Q: What does r2SCAN give for Au3MgSr3 (No. 12)?
A: The mean atomic volume is 28.5 A^3/atom.

Task: estimate the r2SCAN result for Ca3Cu2Ga3 (No. 63).
Answer: mean atomic volume 21.0 A^3/atom

Q: What does r2SCAN give for GaMg3Pt2 (No. 227)?
A: The mean atomic volume is 17.3 A^3/atom.

Q: What does r²SCAN+rVV10 give for CaSeO3 (P21/c)?
A: The mean atomic volume is 16.2 A^3/atom.

Task: estimate the r2SCAN result for Ga4HfNb2 (No. 139).
Answer: mean atomic volume 16.9 A^3/atom

Q: What does r²SCAN+rVV10 give for Br5K2Tl3 (No. 12)?
A: The mean atomic volume is 35.3 A^3/atom.

Q: What does r²SCAN+U give for BaCrCuF7 (No. 9)?
A: The mean atomic volume is 13.0 A^3/atom.

Q: What does r2SCAN give for Np3O12PbTl2 (No. 166)?
A: The mean atomic volume is 17.1 A^3/atom.

Q: What does r2SCAN give for ScGaF6 (Fm-3m)?
A: The mean atomic volume is 14.8 A^3/atom.

Task: estimate the r2SCAN result for Ag2CuF4 (No. 65).
Answer: mean atomic volume 16.0 A^3/atom

Q: What does r2SCAN give for Cu5ZnAl2 (P4/mmm)?
A: The mean atomic volume is 12.4 A^3/atom.

Q: What does r2SCAN give for AlCu2Pt6 (No. 136)?
A: The mean atomic volume is 14.2 A^3/atom.